Simulation summary

Ba4CaGe2Bi (space group I4/mcm) by a learned potential, on a structure that the potential relaxed and DFT didn't → volume after relaxation with a machine-learning interatomic potential instead of DFT 37.12 A^3/atom, MLIP formation energy (MLIP-relaxed structure, no DFT relaxation) -0.764 eV atom⁻¹, MLP-predicted formation energy with respect to competing phases for a structure relaxed by the MLP only, without DFT 39 meV/atom
RaAg2SiSe4 (space group I222, #23) by a fit to the RPA's screening (on r2SCAN's bands) → range-separation parameter 1.23 Å⁻¹
CaIr2Si2 (calcium iridium silicide) (space group P4/nmm, #129), (103)-oriented surface by r2SCAN → E_surf 1.54 J m⁻²
pyrochlore lanthanum zirconium oxide by HSE06 → calculated minimum direct band gap 5.60 eV, calculated E_gap with SO coupling 5.57 eV
Sr3Al3TaSi2O14 (space group P321, #150) by an estimate of Ce³⁺'s light (r2SCAN+U ΔSCF and a learned potential's force constants) → estimated Ce³⁺ Stokes shift 0.29 eV, estimated PL linewidth of each Ce(III) doublet component at T = 300 K 216 meV
Sc15InHfSi15O56 (space group C2, #5) by HSE06 → calculated VBM–CBM gap 5.32 eV
Ba3InN (barium indium nitride) (space group Pm-3m, #221) by r2SCAN → net magnetic moment μ 0.00 μB/atom
Fe5Zn3Sb (iron zinc antimonide) (space group I4/m, #87) by a learned potential, on slabs that it relaxed and DFT didn't → Wulff-averaged surface energy from slabs optimized by a machine learning interatomic potential without DFT relaxation 0.96 J m⁻², Wulff area fraction of the main facet family from slabs relaxed with a machine-learning potential but not with DFT 68 %, flatness of the Wulff polyhedron based on surface slabs relaxed only with a machine-learned force field 1, equilibrium morphology elongation (slabs optimised with an ML potential, not with DFT) 1.63, sphericity of the equilibrium crystal shape from slabs relaxed with a machine-learning potential rather than DFT 0.86
Hf3B5Bi (space group P-3m1, #164), non-spin-polarized by r2SCAN → enthalpy of formation -0.91 eV atom⁻¹
CsNbSe2 (cesium niobium selenide) (space group P6_3/mmc, #194) by r2SCAN → electronic dielectric permittivity ε_el (r2SCAN meta-GGA) 12.28
Ta6Nb4O22BrF3 (space group P1, #1) by r2SCAN+D4 → net magnetic moment μ 0.00 μB/atom
TlGaTe2 (thallium gallium ditelluride) (space group C2/c, #15), carriers: holes by HSE06 with spin-orbit coupling where it matters, at 300 K → hole density-of-states effective mass (HSE06) 0.32 m₀
intermetallic Sc3HfOs8 (space group P3m1, #156), (11-21)-oriented surface by r2SCAN → E_surf 2.86 J m⁻²
Zn2BeS3 (space group Cmc21) by HSE06 → calculated minimum direct band gap 4.22 eV, ρ_calc 3.65 g/cm^3, signed distance to the hull of all other phases (positive above) 15 meV/atom
intermetallic MgRh2Sn2 (space group P-3m1, #164), (0001)-oriented surface by r2SCAN (remark: on (0001), next to Rh) → r2SCAN dissociative adsorption energy of H2 (adjacent fragments) -0.37 eV
K4GaNbN4 (potassium gallium niobium nitride) (space group Pban, #50) by PBEsol → V/N 18.1 A^3/atom
CsTi3O6 (cesium titanium oxide) (space group Cmcm, #63) by r2SCAN → enthalpy of formation -3.10 eV atom⁻¹
KRu4Rh4Ga6Bi2 (space group P4/mmm, #123) by r2SCAN → V/N 17.3 A^3/atom
NaY3GeS3 (space group I4132), (100) surface by r2SCAN → E_surf 0.62 J m⁻²
intermetallic Mn4NiBi4 (space group P4/mcc, #124) by r2SCAN, with faces that a learned potential relaxed and DFT didn't → nanoparticle formation energy ΔE_f at a size of 5 nm, using slab models relaxed only with a machine-learned interatomic potential 0.074 eV atom⁻¹
Na4W5S20 (sodium tungsten sulfide) (space group P1, #1) by r2SCAN+rVV10 → calculated minimum direct band gap 1.40 eV
AuScHf2N2 (space group P63/mmc) by LDA → ρ_calc 12.64 g/cm^3, signed distance to the hull of all other phases (positive above) 99 meV/atom, density of states at the Fermi energy 0.23 per eV per atom
AlTi4Ge2AsO16 (space group Cmmm, #65) by r2SCAN+rVV10 → net magnetic moment μ 0.00 μB/atom
Ti4GaGe3Sb3Te (space group P4/nmm, #129) by r2SCAN → net magnetic moment μ 0.00 μB/atom
Zn3TiGe2O9 (space group P-3, #147) by r2SCAN+rVV10, averaged at 300 K → direction-averaged hole mass 5.09 m₀
3R-molybdenum(IV) telluride by optB86b-vdW → net magnetic moment μ 0.00 μB/atom
ZnTi2N3 (zinc titanium nitride) (space group R3m, #160) by r2SCAN → V/N 10.2 A^3/atom
BaC2 (space group P3121) by r2SCAN → net magnetic moment μ 0.00 μB/atom
C3H10PO3N (space group P21) by r2SCAN+rVV10 → separation between the STH level and the top of the valence band 2.56 eV, self-trapped hole (STH) binding energy 1.05 eV
Ca2ScSbN4 (space group P2/c, #13) by r2SCAN+rVV10 → ρ_calc 4.93 g/cm^3, signed distance to the hull of all other phases (positive above) 31 meV/atom, atomization energy per atom 4.93 eV atom⁻¹
Fe2RhBO6 (space group P212121) by r2SCAN+U → ferromagnetic stabilization energy relative to the lowest competing magnetic order -150 meV per magnetic atom
Sc3Ga5O12 (scandium gallium oxide) (space group P2_1/m, #11) by HSE06 → calculated minimum direct band gap 4.75 eV, calculated E_gap with SO coupling 4.75 eV, ρ_calc 4.89 g/cm^3, signed distance to the hull of all other phases (positive above) 4 meV/atom